Computed values

When the AbC BcA stacking configuration of parallel bilayer PtS₂ (sites lettered from the bottom, anions in capitals) is calculated with DFT (LDA) (remark: not checked against measurements), the calculated VBM–CBM gap is 1.1 eV.

We ran HSE06 on r2SCAN+rVV10 geometries on rutile-structured TiO₂ ((111) film at -0.5% biaxial strain, space group C2/m) (remark: not checked against measurements) and found that its calculated VBM–CBM gap is 3.4 eV.

We ran DD-PBE0 on r2SCAN+rVV10 geometries on Ti-site co-substituted SrTiO₃ perovskite (1 Ga + 1 Nb, 8-f.u. cell) (lowest arrangement found, stress-free, space group P1) (remark: not checked against measurements) and found that its calculated VBM–CBM gap is 3.5 eV.

When La-Mo co-doped m-HfO₂ (P21/c), 12.5 cat% La and 6.25 cat% Mo (stress-free, one quasi-random Hf26La4Mo2O64 cell) is calculated with HSE06 on r2SCAN+rVV10 geometries (remark: not checked against measurements; the monoclinic phase is strongly distorted), the calculated VBM–CBM gap (counting any defect levels) is 3.2 eV.

When antipolar orthorhombic (Pbca) ZrO2 with Ba on 3.12% of the cation sites and compensating vacancies on 1.56% of the O sites (clamped to the polar phase's (001) plane at -1% biaxial strain, in its own lowest orientation, one quasi-random Zr31BaO63 cell) is calculated with DFT (r2SCAN) (remark: not checked against measurements), the calculated VBM–CBM gap (counting any defect levels) is 4.2 eV.

We ran DFT (PBEsol) on layered hexagonal (held flat) AlN with Sc on 27.1% of the cation sites (stress-free, one quasi-random Al35Sc13N48 cell) (remark: the same calculation in HSE06 missed its lab check) and found that its calculated VBM–CBM gap (counting any defect levels) is 1.8 eV.

When a bilayer of H-MoSTe (Te-Mo-S from the bottom) on MoSe2 in AbA BaB stacking (sites lettered from the bottom, anions in capitals, strained to a common lattice) is calculated with rev-vdW-DF2 (remark: not checked against measurements), the calculated VBM–CBM gap is 0.7 eV.

We ran DFT (LDA) on La-doped polar orthorhombic ZrO₂ (Pca2₁) with La on 12.5% of cation sites and charge-compensating vacancies on 3.12% of O sites ((001) film at +2% biaxial strain, one quasi-random Zr28La4O62 cell) (remark: not checked against measurements; the polar phase is strongly distorted) and found that its calculated VBM–CBM gap (counting any defect levels) is 3.6 eV.

We ran DFT (LDA) on O-deficient, Mg-doped monoclinic Hf₀.₅Zr₀.₅O₂ (P21/c), 3.12% of cation sites holding Mg and 1.56% of O sites empty for charge neutrality (clamped to the polar phase's (111) plane at +3% biaxial strain, in its own lowest orientation, one quasi-random Zr16Hf15MgO63 cell) (remark: not checked against measurements) and found that its calculated VBM–CBM gap (counting any defect levels) is 3.7 eV.

When polar orthorhombic (Pca21) ZrO2 with Y on 12.5% of the cation sites and compensating vacancies on 3.12% of the O sites, with the dopants clustered on neighbouring sites (stress-free, Zr28Y4O62 cell) is calculated with DFT (PBEsol) (remark: not checked against measurements; the polar phase is strongly distorted), the calculated VBM–CBM gap (counting any defect levels) is 3.8 eV.

We ran HSE06 on r2SCAN+rVV10 geometries on a 5-layer stack of BN in Ab Ca Bc Ca Ab stacking (sites lettered from the bottom, anions in capitals) (remark: not checked against measurements) and found that its calculated VBM–CBM gap is 5.6 eV.

We ran hybrid DFT (HSE06) on polar Pca2₁ HfO₂ with cation-site fractions of 3.12% Si and 3.12% Ti (stress-free, one quasi-random Hf30SiTiO64 cell) (remark: not checked against measurements) and found that its calculated VBM–CBM gap (counting any defect levels) is 4.8 eV.

We ran HSE06 on r2SCAN+rVV10 geometries on polar orthorhombic (Pca21) Hf0.5Zr0.5O2 with Ga on 6.25% of the cation sites and compensating vacancies on 1.56% of the O sites ((001) film at 0% biaxial strain, one quasi-random Hf15Zr15Ga2O63 cell) (remark: not checked against measurements) and found that its calculated VBM–CBM gap (counting any defect levels) is 5.1 eV.

We ran DFT (LDA) on wz-GaN with a cation-site Gd concentration of 33.3% ((0001) film at 0% biaxial strain, one quasi-random Ga32Gd16N48 cell) (remark: the same calculation in HSE06 missed its lab check; 4f levels left out) and found that its calculated VBM–CBM gap (counting any defect levels) is 1.8 eV.

When polar orthorhombic (Pca21) Hf0.5Zr0.5O2 ((101) film at +2% biaxial strain, one quasi-random Hf16Zr16O64 cell) is calculated with HSE06 on r2SCAN+rVV10 geometries (remark: not checked against measurements), the calculated VBM–CBM gap is 5.6 eV.

When perovskite BaTiO3 with 1 Si for Ti in 8 formula units (stress-free, space group Cm) is calculated with HSE06 on r2SCAN+rVV10 geometries (remark: not checked against measurements; functionals give different space groups), the calculated VBM–CBM gap is 3.4 eV.